r2SCAN+rVV10 gives a-Te-As-Ge (31 at.% As and 22 at.% Ge, balance Te) (remark: a learned potential made the glass) a dens. of 5.27 g/cm3.